La₃GaTe₆(110) [Cmc2₁, orthorhombic] by r2SCAN+rVV10 → surface energy γ 0.51 J m⁻²
ZnMn₂Te₄(100) [Fd3̄m, cubic] by DFT (r2SCAN) → surface energy γ 0.33 J m⁻²
LiBa₃Zr₅Ta₃O₂₁(310) [Cmc2₁, orthorhombic] by DFT (r2SCAN) → surface energy γ 1.23 J m⁻²
Ta₈Ir(110) [I4/mmm, tetragonal] by r2SCAN+rVV10 → surface energy γ 2.92 J m⁻²
Li₃Zn₂Sn₄(101̄0) [P6₃/mmc, hexagonal] by r2SCAN+rVV10 → surface energy γ 0.92 J m⁻²
Rb₂HgSnTe₄(100) [I4̄2m, tetragonal] by r2SCAN+rVV10 → surface energy γ 0.31 J m⁻²
BiInS₂(101) [P2₁/m, monoclinic] by r2SCAN+rVV10 → surface energy γ 0.57 J m⁻²
Na₂HgS₂(100) [P2₁/c, monoclinic] by r2SCAN+rVV10 → surface energy γ 0.28 J m⁻²